Computed values

- (101) surface of α-cristobalite SiO₂ with a single-silanol density of 4.9 nm⁻², C atom (in C4H11O2Si; bonded to 2 H, O and C; one of 2 alike) of the adsorbed product of the step O-Si(OEt)3* → O-SiH(OEt)2* + MeCH=O (earlier: Si(OEt)4 binds at O-H and loses OEt as EtOH), at a coverage of 0.61/nm²: r2SCAN on r2SCAN+rVV10 geometries (remark: the product may have lower forms) C Bader charge (ground state) 0.48 e, Bader charge on C in the core-hole state, including the charge of the hole -0.60 e, adsorbate's uptake of Bader electrons in response to core ionisation (overstates the charge transfer) 0.08, range of initial-state C 1s core-level shifts among like atoms (max − min) 0.06 eV
- amorphous Ga-Zn oxide (Ga:Zn = 2:1), O atom (bonded to 3 Ga; 2.67 Å from the defect) at interstitial H (charge -1; as a hydroxyl; nearest metals Ga at 2.2 Å, Ga at 2.2 Å, Zn at 2.4 Å, Ga at 2.9 Å and Ga at 3.1 Å): r²SCAN (remark: not checked against measurements; a learned potential made the glass; metals trap two of the electrons; without the cell's charged background, about 0.2 eV higher per unit of positive charge; with the core hole its sign may differ) O 1s XPS binding energy shift (initial-state approximation) referenced to the mean of all O sites in the defect-free film 0.46 eV, initial-state contribution to the O 1s binding energy shift, referenced to the same atom with no defect present -0.22 eV
- MFM capacitor at V = 0 (film: Pca21 Hf₀.₅Zr₀.₅O₂ (001), both electrodes: W (110)), 8 cation planes thick, ordered alloy, bcc W strained to fit the film, abrupt single-domain model, polarization counted from cubic fluorite, with Hf in place of all the outermost cations at its top interface, polarized away from the top interface, at the interface that the polarization points toward: r2SCAN+rVV10 (remark: not checked against measurements) number of contacts from film Hf to electrode W, normalized by interface area 15.1 per nm², shortest contact distance between film Hf and electrode W atoms 2.85 Å, average length of interfacial contacts between Hf atoms of the film and W atoms of the electrode 3.30 Å
- dissociation of adsorbed cyclo[C(CH₂)CHCHCHCH] into cyclo[C(CH)CHCHCHCH]* and H* on Hf/N-terminated HfN(100): RPBE//rev-vdW-DF2 (remark: not checked against measurements) reaction energy for separately adsorbed reactants and products 0.79 eV
- IGZO (P2/m), lithium dopant on a zinc site adjacent to a lithium dopant on a zinc site, ordered-cation model, N↑ − N↓ equivalent to 1 μB at q = +1 and 0 μB at q = 0: DD-r2SCAN mass-weighted displacement ΔQ between charge states +1 and 0 4.31 amu^½ Å, maximum ionic displacement between the +1 and 0 charge states 0.30 Å
- second transition state in the aqueous oxidation of the Si-H bond of Si(SiH3)F2-H (a cluster model of silicon) by H2O2 with F⁻, 3 further explicit waters, etchant at 1 mol/L, its parts already together, multistep oxidation; at this point: Si-F forms, H-O forms, Si-H breaks, O-O breaks and H transfer: B3LYP-D4/C-PCM Si(central)–H(leaving) bond length 1.590 Å, imaginary frequency magnitude 717 cm-1
- pristine (111) facet of Al, ordered monolayer of the phosphonic acid C12H27O3P (R-PO(OH)2 → RPO3* + H2, R = dodecyl), coverage 3.63 molecules nm⁻², 1 per surface cell: rev-vdW-DF2 (remark: this kind of calculation missed its lab check) z_max(molecules) − z_max(uncoated surface), excluding H atoms 13.1 Å
- amorphous indium gallium oxide with an atomic In:Ga ratio of 3:1, O atom (bonded to 2 In and 1 Ga; 3.33 Å from the defect) at an O vacancy (charge 0; the missing O was bonded to 2 In and 2 Ga; nearest metals Ga at 1.7 Å, In at 2.3 Å, Ga at 2.4 Å, In at 2.5 Å and Ga at 3.5 Å): LAK on r2SCAN geometries (remark: such values missed their lab check; a learned potential made the glass; the structure isn't a minimum in HSE06; it may ionize in a larger cell) ¹⁷O quadrupole coupling C_Q (eQV_zz/h) 5.91 MHz